Within DFT-r2SCAN, N-on-O substitutional defect near the amorphous HfO₂/amorphous InGa₃Zn₂O₈ heterointerface (interface 1, depth 1.1 Å into a-HfO₂, 3 hafnium neighbors) (remark: one site in one model; a metastable level in HSE06; the same calculation in HSE06 missed its lab check) is found to have a (0/-1) charge transition level above the a-InGa₃Zn₂O₈ VBM of 1.28 eV. Zn-on-Al substitutional defect near the amorphous Al₂O₃/amorphous InGa₃Zn₂O₈ heterointerface (interface 1, depth 0.7 Å into a-Al₂O₃, 6 oxygen neighbors) was studied in TASK (remark: one site in one model; one charge is only metastable; involves a charge at which the stack's own anions bond to each other; not converged with the cell's size; the same calculation in HSE06 missed its lab check), where its (+1/0) charge transition level above the a-InGa₃Zn₂O₈ VBM equals -1.08 eV.